{"formula": "α-Al2O3", "sg": "R-3c", "case": "Zn on Al's site next to interstitial H, net spin 1 μB at charge -1 and 0 μB at charge -2", "xc": "DFT-HSE06", "remark": "one charge is never the lowest (negative U); the pair isn't bound at some charges; such values missed their lab check", "relaxation energy in charge state -1, from the equilibrium geometry of charge state -2 [eV]": 1.99, "electron–phonon coupling strength (Huang–Rhys factor) in charge state -1, from the geometry of charge state -2": 39, "effective harmonic phonon energy of the q = -1 potential energy curve in the -1/-2 configuration coordinate diagram [meV]": 45, "relaxation energy in charge state -2, from the equilibrium geometry of charge state -1 [eV]": 2.09, "electron–phonon coupling strength (Huang–Rhys factor) in charge state -2, from the geometry of charge state -1": 37, "effective harmonic phonon energy of the q = -2 potential energy curve in the -1/-2 configuration coordinate diagram [meV]": 50}
{"formula": "O vacancy in the interfacial region of orthorhombic Hf0.5Zr0.5O2(100) on amorphous SiO2", "case": "5.0 Å into the amorphous SiO2 from interface 1, total charge 0, reaction: Si-Si + HF → Si-F + H-Si", "xc": "DFT-HSE06", "remark": "one path at one site in one model; may include a change elsewhere in the stack; not checked against measurements", "ETS − EIS [eV]": 1.44, "activation energy for the reverse reaction, Ea,r [eV]": 2.98, "total-energy change from initial to final state [eV]": -1.54}
{"formula": "indium zinc oxide (amorphous, 2 In per 1 Zn)", "case": "O atom (bonded to 3 In and 2 Zn; 3.61 Å from the defect) at interstitial H (charge -1; as H on metal; nearest metals In at 1.8 Å, Zn at 2.2 Å, Zn at 2.5 Å, In at 2.7 Å and In at 3.0 Å)", "xc": "HSE06 on r2SCAN geometries", "remark": "such values missed their lab check; a learned potential made the glass; usually not the lowest form at this charge; includes a lasting rearrangement of the glass", "C_Q(¹⁷O) [MHz]": 3.72}
{"formula": "polar orthorhombic ZrO2 (space group Pca2₁)", "case": "(011) film at -1% biaxial strain, uniform polarization reversal with the polar and spacer layers swapping roles", "xc": "DFT-r2SCAN", "remark": "the same calculation in r2SCAN+rVV10 missed its lab check; real films switch at far lower fields", "intrinsic coercive field from max. dE/dP along the path, forward switching [MV/cm]": 9.7, "intrinsic coercive field from the maximum slope of the switching path, backward [MV/cm]": 9.7}
{"formula": "InN:Se (P6₃mc) with [Se] = 8.9×10²⁰ cm⁻³ (2.78% of N sites)", "case": "periodic array of neutral dopants, at the undoped r2SCAN lattice, no spin-orbit coupling", "xc": "HSE06 on r2SCAN geometries", "remark": "not checked against measurements", "VBM shift upon doping, with host-core alignment [eV]": -0.038, "fraction of spectral weight preserved at the valence band edge [%]": 97, "Se character at the top of the valence band [%]": 1.6, "doping-induced conduction band edge shift (aligned at the host cores) [eV]": -0.081, "spectral weight retained by the conduction band edge [%]": 98, "Se share of the CB edge [%]": 0.9}
{"formula": "Co(CH2CHCH2)(CO)3 on the Co/Si-terminated (100) surface of CoSi at an initial CH2CHCH2 coverage of 2.6 nm⁻²", "case": "1.56 nm² cell", "xc": "rev-vdW-DF2", "minimum adsorbate–surface Co–Si distance [angstrom]": 2.19, "nearest-neighbor distance from adsorbate Co to surface Co [angstrom]": 2.62, "minimum adsorbate–surface C–Co distance [angstrom]": 1.81, "minimum adsorbate–surface C–Si distance [angstrom]": 2.39, "minimum adsorbate–surface O–Si distance [angstrom]": 1.85, "largest Co-C bond length inside the adsorbate [angstrom]": 2.18}
{"formula": "GaAlSb2", "sg": "P-4m2", "case": "Pd-on-Ga substitution (Pd_{Ga}), an ordered alloy", "xc": "r2SCAN+rVV10", "remark": "this charge state isn't settled", "Bader charge of the Pd atom in charge state -1 [e]": -0.47}
{"formula": "N2H4* → NH2NH* + H* step on the (10-15) facet of Ru precovered with 1.2 DMPD per nm²", "case": "1.69 nm² cell, dmpd: 2,4-dimethylpentadienyl", "xc": "optB88-vdW//rev-vdW-DF2", "remark": "not checked against measurements", "ΔE_rxn (species adsorbed separately) [eV]": -0.58}
{"formula": "C-type Y2O3", "case": "Ti-on-Y substitution (Ti_{Y}), on the Y site with 6 O neighbours at a mean 2.28 Å, net spin 1 μB at charge 0 and 2 μB at charge -1", "xc": "DFT-r2SCAN", "remark": "such energies were too low in their lab check", "vertical absorption energy for exciting an electron from the defect at charge -1 to the conduction band [eV]": 1.21}
{"formula": "phosphorus-substituted Al0.75Sc0.25N in the wurtzite structure at an anion-site concentration of 4.17%", "case": "stress-free, one quasi-random Al36Sc12P2N46 cell, uniform polarization reversal through the layered hexagonal structure", "xc": "HSE06 on r2SCAN+rVV10 geometries", "calculated bandgap (at the transition state) [eV]": 2.52}
{"formula": "missing O atom with 2 H atoms added, near the boundary of monoclinic HfO2(001) on amorphous SiO2", "case": "2.0 Å into the amorphous SiO2 from interface 1", "xc": "DFT-HSE06", "remark": "one site in one model; shallow levels aren't counted; the passivant doesn't stay bonded at the defect", "favored charge state at EF = EV of monoclinic HfO2 [e]": 4, "defect charge state favoured when the Fermi level sits at the conduction-band minimum of m-HfO2 [e]": 0.00}
{"formula": "the reaction RhCl(CO)2* → RhCl(CO)* + CO* on Rh(211) precovered with 7.5 CO per nm²", "case": "1.07 nm² cell", "xc": "harmonic transition-state theory on RPBE//rev-vdW-DF2", "remark": "the saddle has no imaginary mode on a rigid slab; any barrier to entering the layer is left out; the saddle is mainly another motion than the bond's breaking; may be too fast, as any rise to the separated fragments isn't counted", "log10 of the reactive sticking probability at 300 °C, assuming no blocking by the layer": -0.9}